Calculated properties

Sc3CoO (Cmcm), no spin by DFT-r2SCAN -> modulus of rigidity (G) 43.8 GPa, modulus of elasticity in tension 117 GPa
Ti3CN2 (Immm) by DFT-r2SCAN -> E_form -1.66 eV per atom
Ir₂Ge₃ (#167) by derived from r2SCAN and from the RPA on formation and cohesion (on r2SCAN's orbitals) -> unsigned error in the DFT E_form relative to RPA 0.061 eV per atom
Rh₇Ni₂(101̄1) surface (#162) by DFT-r2SCAN -> γ_surf 2.51 J m-2